Computed values

* α-cristobalite SiO2(101) with 4.9 single silanols per nm², reaction O-H* + SbCl3 → O-SbCl2* + HCl (first ligand exchange), 1.63 nm² cell: transition-state theory on ωB97M-V//r2SCAN+rVV10 (remark: r2SCAN+rVV10 missed its lab check on barriers; the products lie above the transition state) log10 of the reaction rate per free site in s⁻¹ from the gas at 1 Torr and 100 °C 0.0, log10 of the reaction rate per free site in s⁻¹ from the gas at 1 Torr and 200 °C 0.1, log10 of the reaction rate per free site in s⁻¹ from the gas at 1 Torr and 300 °C 0.1, log10 of the reaction rate per free site in s⁻¹ from the gas at 1 Torr and 400 °C 0.2, log10(k/s⁻¹) from the adsorbed state at 100 °C 3.3, log10(k/s⁻¹) from the adsorbed state at 200 °C 5.1